Simulation summary

Formula, Symmetry, System, Functional, Calculated band gap [eV]
Li2AlBSe4, "C2, no. 5", -, M08-SO, 5.02
Sc3PtZn3Si2, "P-62m, no. 189", -, r²SCAN+SOC, 0.00
MgSc3Ni2, P4/mmm, -, LDA, 0.00
BaMn2PAs(100) surface, "I4mm, no. 107", slab thickness = 3.8 Å, HSE06, 0.00